Calculated properties

Q: What does r2SCAN + SOC give for C14H32N2O8P2 (P-1, No. 2)?
A: The valence spin splitting is 0.00 meV, the valence spin splitting coefficient α is 0.00 eV Å, the conduction spin splitting is 0.00 meV and the conduction spin splitting coefficient α is 0.00 eV Å.

Task: estimate the r2SCAN + SOC result for Cs3Cu2Br5 (Pnma, No. 62).
Answer: valence spin splitting 0.00 meV, valence spin splitting coefficient α 0.00 eV Å, conduction spin splitting 0.00 meV and conduction spin splitting coefficient α 0.00 eV Å

Q: What does r2SCAN + SOC give for RaHf(PO4)2 (C2/m, No. 12)?
A: The valence spin splitting is 0.00 meV, the valence spin splitting coefficient α is 0.00 eV Å, the conduction spin splitting is 0.00 meV and the conduction spin splitting coefficient α is 0.00 eV Å.

Q: What does r2SCAN + SOC give for C12H18N4O2 (C2/c, No. 15)?
A: The valence spin splitting is 0.00 meV, the valence spin splitting coefficient α is 0.00 eV Å, the conduction spin splitting is 0.00 meV and the conduction spin splitting coefficient α is 0.00 eV Å.

Q: What does r2SCAN + SOC give for Th3WN6 (Cmc2_1, No. 36)?
A: The valence spin splitting is 36 meV and the conduction spin splitting is 0.00 meV.

Q: What does r2SCAN + SOC give for zinc orthoarsenite (P2_1/c, No. 14)?
A: The valence spin splitting is 0.00 meV, the valence spin splitting coefficient α is 0.00 eV Å, the conduction spin splitting is 0.00 meV and the conduction spin splitting coefficient α is 0.00 eV Å.

Task: estimate the r2SCAN + SOC result for CsAs4F13 (I-4).
Answer: valence spin splitting 0.00 meV and conduction spin splitting 0.00 meV

Q: What does r2SCAN + SOC give for PZT 80/20 (Cm, No. 8)?
A: The valence spin splitting is 17 meV, the valence spin splitting coefficient α is 0.34 eV Å, the conduction spin splitting is 14 meV and the conduction spin splitting coefficient α is 0.24 eV Å.

Task: estimate the r2SCAN + SOC result for CaMgZn2H8 (P-3, No. 147).
Answer: valence spin splitting 0.00 meV, valence spin splitting coefficient α 0.00 eV Å, conduction spin splitting 0.00 meV and conduction spin splitting coefficient α 0.00 eV Å

Q: What does r2SCAN + SOC give for Nb3SeI3Br4 (P3m1, No. 156)?
A: The valence spin splitting is 15 meV, the valence spin splitting coefficient α is 0.10 eV Å and the conduction spin splitting is 3 meV.

Q: What does r2SCAN + SOC give for TlGeBrF2 (P2_1/m, No. 11)?
A: The valence spin splitting is 0.00 meV, the valence spin splitting coefficient α is 0.00 eV Å, the conduction spin splitting is 0.00 meV and the conduction spin splitting coefficient α is 0.00 eV Å.

Task: estimate the r2SCAN + SOC result for NaPbF3 (R3c, No. 161).
Answer: valence spin splitting 3 meV, conduction spin splitting 52 meV and conduction spin splitting coefficient α 0.41 eV Å

Q: What does r2SCAN + SOC give for Y2AtBr2 (C2/m)?
A: The valence spin splitting is 0.00 meV, the valence spin splitting coefficient α is 0.00 eV Å, the conduction spin splitting is 0.00 meV and the conduction spin splitting coefficient α is 0.00 eV Å.

Task: estimate the r2SCAN + SOC result for Ca3Ga2O6 (I4/mmm, No. 139).
Answer: valence spin splitting 0.00 meV, valence spin splitting coefficient α 0.00 eV Å, conduction spin splitting 0.00 meV and conduction spin splitting coefficient α 0.00 eV Å

Task: estimate the r2SCAN + SOC result for NaZn2GaO4 (I-42m).
Answer: valence spin splitting 0.00 meV and conduction spin splitting 0.00 meV

Q: What does r2SCAN + SOC give for CuCoSiS4 (Imma)?
A: The valence spin splitting is 0.00 meV, the valence spin splitting coefficient α is 0.00 eV Å, the conduction spin splitting is 0.00 meV and the conduction spin splitting coefficient α is 0.00 eV Å.

Q: What does r2SCAN + SOC give for C6H18B10O2 (P-1, No. 2)?
A: The valence spin splitting is 0.00 meV, the valence spin splitting coefficient α is 0.00 eV Å, the conduction spin splitting is 0.00 meV and the conduction spin splitting coefficient α is 0.00 eV Å.

Task: estimate the r2SCAN + SOC result for SrGa2Br8 (C2/m, No. 12).
Answer: valence spin splitting 0.00 meV, valence spin splitting coefficient α 0.00 eV Å, conduction spin splitting 0.00 meV and conduction spin splitting coefficient α 0.00 eV Å

Q: What does r2SCAN + SOC give for RbBrCl2 (R-3m, No. 166)?
A: The valence spin splitting is 0.00 meV, the valence spin splitting coefficient α is 0.00 eV Å, the conduction spin splitting is 0.00 meV and the conduction spin splitting coefficient α is 0.00 eV Å.

Q: What does r2SCAN + SOC give for C24H16Br4Cu2FeN8 (P-1, No. 2)?
A: The valence spin splitting is 0.00 meV, the valence spin splitting coefficient α is 0.00 eV Å, the conduction spin splitting is 0.00 meV and the conduction spin splitting coefficient α is 0.00 eV Å.

Task: estimate the r2SCAN + SOC result for AgGeTe3 (Cc, No. 9).
Answer: valence spin splitting 10 meV, valence spin splitting coefficient α 0.24 eV Å and conduction spin splitting 54 meV

Task: estimate the r2SCAN + SOC result for PbZnTi2O6 (C2/c, No. 15).
Answer: valence spin splitting 0.00 meV, valence spin splitting coefficient α 0.00 eV Å, conduction spin splitting 0.00 meV and conduction spin splitting coefficient α 0.00 eV Å

Task: estimate the r2SCAN + SOC result for C9H6AuClN3PS3 (P-1, No. 2).
Answer: valence spin splitting 0.00 meV, valence spin splitting coefficient α 0.00 eV Å, conduction spin splitting 0.00 meV and conduction spin splitting coefficient α 0.00 eV Å

Q: What does r2SCAN + SOC give for NH4CuWSe4 (P1, No. 1)?
A: The valence spin splitting is 66 meV, the valence spin splitting coefficient α is 0.32 eV Å, the conduction spin splitting is 8 meV and the conduction spin splitting coefficient α is 0.12 eV Å.

Q: What does r2SCAN + SOC give for CuMg2InS4 (I-42m, No. 121)?
A: The valence spin splitting is 3 meV, the valence spin splitting coefficient α is 0.11 eV Å and the conduction spin splitting is 0.00 meV.

Q: What does r2SCAN + SOC give for C2H6N2O2 (P2_1/c, No. 14)?
A: The valence spin splitting is 0.00 meV, the valence spin splitting coefficient α is 0.00 eV Å, the conduction spin splitting is 0.00 meV and the conduction spin splitting coefficient α is 0.00 eV Å.

Task: estimate the r2SCAN + SOC result for C6H6BrCdNO3 (P-1).
Answer: valence spin splitting 0.00 meV, valence spin splitting coefficient α 0.00 eV Å, conduction spin splitting 0.00 meV and conduction spin splitting coefficient α 0.00 eV Å

Task: estimate the r2SCAN + SOC result for Na6GaAs3 (P-1).
Answer: valence spin splitting 0.00 meV, valence spin splitting coefficient α 0.00 eV Å, conduction spin splitting 0.00 meV and conduction spin splitting coefficient α 0.00 eV Å

Task: estimate the r2SCAN + SOC result for NbRuCuSn (F-43m).
Answer: valence spin splitting 0.00 meV, conduction spin splitting 0.00 meV and conduction spin splitting coefficient α 0.06 eV Å

Task: estimate the r2SCAN + SOC result for Cs5Br4Cl (I4/mmm, No. 139).
Answer: valence spin splitting 0.00 meV, valence spin splitting coefficient α 0.00 eV Å, conduction spin splitting 0.00 meV and conduction spin splitting coefficient α 0.00 eV Å

Q: What does r2SCAN + SOC give for Ba2P7Br (P2_1/m, No. 11)?
A: The valence spin splitting is 0.00 meV, the valence spin splitting coefficient α is 0.00 eV Å, the conduction spin splitting is 0.00 meV and the conduction spin splitting coefficient α is 0.00 eV Å.

Q: What does r2SCAN + SOC give for baddeleyite-type niobium(V) oxynitride (P2_1/c, No. 14)?
A: The valence spin splitting is 0.00 meV, the valence spin splitting coefficient α is 0.00 eV Å, the conduction spin splitting is 0.00 meV and the conduction spin splitting coefficient α is 0.00 eV Å.